Calculated properties

Calculations on tetragonal CaMgSn₂ intermetallic (space group P4/mmm, #123) with DFT-r2SCAN yield a formation energy of -0.42 eV per atom.